{"formula": "O", "sg": "P42/mnm", "case": "at 2 GPa", "xc": "HSE06+D3", "threshold energy for strong absorption (10 per micrometer) [eV]": 8.054, "optical reflectivity at a wavelength of 589 nm [%]": 2.609, "RI at 589 nm": 1.385, "imaginary part of the refractive index at 589 nm": 0.000, "RI at 193 nm": 1.518, "imaginary part of the refractive index at 193 nm": 0.000, "lab value": "O2 (solid) at ambient pressure: refractive index 1.25 (4 K)"}
{"formula": "Ruddlesden-Popper Ba2SnO4", "sg": "I4/mmm, No. 139", "xc": "LDA", "threshold energy for strong absorption (10 per micrometer) [eV]": 3.966, "optical reflectivity at a wavelength of 589 nm [%]": 14.39, "RI at 589 nm": 2.223, "imaginary part of the refractive index at 589 nm": 0.000, "RI at 193 nm": 2.319, "imaginary part of the refractive index at 193 nm": 1.048}
{"formula": "TeSe3O8", "sg": "Pm, No. 6", "case": "uniaxial [010] strain of -1%", "xc": "r2SCAN+D3(BJ)", "threshold energy for strong absorption (10 per micrometer) [eV]": 4.346, "optical reflectivity at a wavelength of 589 nm [%]": 14.23, "RI at 589 nm": 2.212, "imaginary part of the refractive index at 589 nm": 0.000, "RI at 193 nm": 2.259, "imaginary part of the refractive index at 193 nm": 1.464}
{"formula": "Mg8TiSi3O16", "sg": "Pm, No. 6", "xc": "DD-r2SCANH", "threshold energy for strong absorption (10 per micrometer) [eV]": 8.648, "optical reflectivity at a wavelength of 589 nm [%]": 5.216, "RI at 589 nm": 1.592, "imaginary part of the refractive index at 589 nm": 0.000, "RI at 193 nm": 1.712, "imaginary part of the refractive index at 193 nm": 0.000}
{"formula": "Rb2PbCd2Se4", "sg": "C2/m", "xc": "mBJ", "threshold energy for strong absorption (10 per micrometer) [eV]": 3.257, "optical reflectivity at a wavelength of 589 nm [%]": 18.73, "RI at 589 nm": 2.526, "imaginary part of the refractive index at 589 nm": 0.000, "RI at 193 nm": 1.926, "imaginary part of the refractive index at 193 nm": 1.421}
{"formula": "chalcopyrite AgGaSe2", "sg": "I-42d, No. 122", "case": "[001]–[110] shear strain: +3.38%", "xc": "r2SCAN50", "threshold energy for strong absorption (10 per micrometer) [eV]": 4.480, "optical reflectivity at a wavelength of 589 nm [%]": 16.11, "RI at 589 nm": 2.341, "imaginary part of the refractive index at 589 nm": 0.000, "RI at 193 nm": 2.806, "imaginary part of the refractive index at 193 nm": 1.111, "lab value": "unstrained AgGaSe2 (chalcopyrite, I-42d): refractive index 2.57"}
{"formula": "NaCuSe", "sg": "Cmme, No. 67", "case": "biaxially strained by -2% in the (001) plane", "xc": "r²SCAN", "remark": "doubtful: it relaxed to a cell whose proportions differ from the given one's by over 8%", "threshold energy for strong absorption (10 per micrometer) [eV]": 3.201, "optical reflectivity at a wavelength of 589 nm [%]": 16.99, "RI at 589 nm": 2.402, "imaginary part of the refractive index at 589 nm": 0.001, "RI at 193 nm": 1.674, "imaginary part of the refractive index at 193 nm": 1.518}
{"formula": "Mg2Ti2Ir2InAl", "sg": "P-4m2, No. 115", "case": "biaxially strained by +0.5% in the (001) plane", "xc": "HSEsol", "threshold energy for strong absorption (10 per micrometer) [eV]": 1.880, "optical reflectivity at a wavelength of 589 nm [%]": 53.71, "RI at 589 nm": 6.152, "imaginary part of the refractive index at 589 nm": 1.418, "RI at 193 nm": 1.572, "imaginary part of the refractive index at 193 nm": 2.672}